Formula, Case, Method, Remark, E_ads for reactive adsorption from the gas phase (negative if exothermic) [eV]
"RuO4 adsorbed on Si(111), with one CH3 on each top Si atom", "coverage 0.87 per nm², reacted: split into RuOH (with H from the surface, on C) and 3 × O (on Si), 3 Ru-O bonds opened", r²SCAN+rVV10, not checked against measurements; other products may be lower, -4.45
"GaMe3 adsorbed on Ge(100)-(2×1), with one H on each dimer atom", "coverage 0.78 per nm², reacted: split into GaC2H6 (on Ge) and CH3 (on Ge), 1 Ga-C bond opened", rev-vdW-DF2//r²SCAN+rVV10, not checked against measurements; other products may be lower, -0.49
"CO/a-Si3N4 (4.3 NH2 nm⁻², 4.3 NH nm⁻²)", "coverage 0.86 per nm², reacted: its C on 1 N and 1 Si, inserted into a surface bond, and in the surface 1 Si-N bond opened", rev-vdW-DF2//r²SCAN+rVV10, "not checked against measurements; one small patch, and a learned potential made the glass; the surface is metastable, as it has a lower form; other products may be lower", -0.91
H2Se on hydroxylated monoclinic HfO2(-111) with 2.3 terminal and 2.3 bridging OH per nm², "coverage 0.76 per nm², reacted: split into SeH (on Hf) and H (on O), 1 Se-H bond opened", RPBE-D3//r²SCAN+rVV10, not checked against measurements; other products may be lower, -1.00